DFT results

## Fe3MnO5 (Cmcm, no. 63)
r2SCAN+U results
remark: without scattering by spins
a-axis lattice thermal conductivity κ_lat at 300 K (r2SCAN+U, phonon BTE): 6.96 W m⁻¹ K⁻¹
lattice thermal conductivity along the b axis at 300 K (BTE, r2SCAN+U): 4.74 W m⁻¹ K⁻¹
c-axis lattice thermal conductivity at 300 K from the Boltzmann transport equation with r2SCAN+U: 3.74 W m⁻¹ K⁻¹
phonon thermal conductivity κ_ph in the direction where it is highest, from the Boltzmann equation with r2SCAN+U at 300 K: 6.96 W m⁻¹ K⁻¹
average κ_L at 300 K without isotope scattering (r2SCAN+U, phonon BTE): 5.15 W m⁻¹ K⁻¹